First-principles data

interstitial O in a stack of monoclinic HfO2(010) between W(110) electrodes with 5.6 more O per nm², 3.5 Å into the electrode, measured from interface 1, 9.4×10¹³/cm²
functional: DFT (r2SCAN)
remark: one site in one model
d(O–W), shortest bond of the O atom: 1.96 angstrom
net Bader charge of the O atom: -1.32 e